Simulation summary

DFT (PBEsol) gives a (110)-oriented HfZr$_4$Zn$_5$ surface (space group P4/mmm, no. 123) (7.0 Å film) a calculated band gap of 0.00 eV.